First-principles data

Ba2Y2Sc6In4O3 [I4/mmm] by DFT-r2SCAN → formation energy -1.44 eV per atom
trigonal B8 Bi1 Tl1 Zr5 [#156] by r2SCAN+rVV10 → formation energy -0.87 eV per atom